First-principles data

Crystal & Space group & Case & Method & Remark & Result \\
\hline
Hf$_{0.5}$Zr$_{0.5}$O$_{2}$:Mg (Pca2₁, 3.12% cation-site substitution, 1.56% of O sites vacant for charge balance) & - & (001) film at -2% biaxial strain, one quasi-random Zr16Hf15MgO63 cell, uniform polarization reversal with the polar and spacer layers swapping roles & r²SCAN+rVV10 & not checked against measurements & switching barrier 63.1 meV per formula unit; energy of the reversed state relative to the start, with the dopants left in place 24.9 meV per formula unit; spontaneous polarization (half the charge switched along c) 56.5 μC/cm² \\
gaseous Pb(OMe)2 & - & - & PBE0-D3(BJ) & - & shortest Pb-O distance (centre to ligand) 2.066 Å; longest Pb-O distance (centre to ligand) 2.090 Å; intrinsic atomic orbital charge on the central Pb 0.98 e; Bader charge on the central Pb 1.24 e \\
diamond cubic Si & Fd-3m & C on Si's site next to a vacancy of Si, in its lowest form at each charge & DD-r²SCAN & the spin is unsure & transition level above valence band (+1/0) 0.18 eV; pressure coefficient of the transition level's height above the valence band (+1/0) -32 meV/GPa; pressure coefficient of the transition level's depth below the conduction band (+1/0) 15 meV/GPa \\
bare TiN(100) & - & reaction Ru(EtCp)(dmpd) → Ru(EtCp)* + dmpd* (Ru(EtCp)(dmpd) = (2,4-dimethylpentadienyl)(ethylcyclopentadienyl)ruthenium) at a full inhibitor layer of acetylacetone (enol) (bound by Hacac → C5H7O2* + ½ H2; 3.4 per nm²), less one molecule per cell,, 1.78 nm² cell, gas at 10 Pa & transition-state theory on optB88-vdW//r²SCAN+rVV10 & not checked against measurements; from a constrained structure, not a true saddle; its electronic state is in doubt; the final products' energy is unknown; with estimated vibrations & log10 of the net rate per site in s⁻¹, ignoring competing reactions (150 °C) -52.9; log10 of the net rate per site in s⁻¹, ignoring competing reactions (250 °C) -43.1; log10 of the net rate per site in s⁻¹, ignoring competing reactions (350 °C) -36.4 \\